Computed values

With r2SCAN, we obtain for Ag2ZnO4 [I41/a] a calculated band gap of 1.05 eV.